We ran PBE+D3(BJ) on Au2TlGa3 intermetallic [Fmm2, no. 42] (remark: doubtful: it includes the strain energy of another functional's geometry) and found that its ΔE_mix vs. I4/mcm AuTl2 and I4/mcm AuGa2 is 46.94 meV atom⁻¹.